According to r²SCAN on HSE06 geometries, interstitial H next to a Sn atom occupying a Si lattice site in α-quartz SiO2 (P3221, #154) (charge 0, spin 1/2, about C1 symmetry, nucleus: O with 2 Si at 1.62 Å, 2.97 Å from the atom with the most spin) has a ¹⁷O nuclear quadrupole coupling e²Qq/h of -5.21 MHz and a net spin within the atom's Voronoi cell of 0.078 electrons. At the r²SCAN on HSE06 geometries level, a C atom occupying an O lattice site in ferroelectric orthorhombic HfO2 (charge +3, spin 1/2, on the O site with 4 Hf at a mean 2.18 Å, about C1 symmetry, nucleus: O with 4 Hf at 2.11 to 2.33 Å, 2.71 Å from the atom with the most spin) (remark: the electron may be partly the host's own) shows a ¹⁷O nuclear quadrupole coupling e²Qq/h of -0.81 MHz and a net spin within the atom's Voronoi cell of 0.040 electrons.